NiAlO2 (P63/mmc) | r2SCAN | largest local moment: 1.03 μ_B | magnetisation μ_0M: 0.00 T | magnitude of the spin polarization at the Fermi level: 0.0 % | lowest energy among non-FM spin configurations, referenced to FM: -1 meV per magnetic atom
BaTa2O6 (#123) | r2SCAN | crystallographic density D_x: 7.77 g/cc | ΔE vs. competing phases: 56 meV atom⁻¹ | cohesive energy: 7.08 eV per atom [measured: BaTa2O6 (hexagonal, P6/mmm): density 7.65 g/cm³ (experimental density)]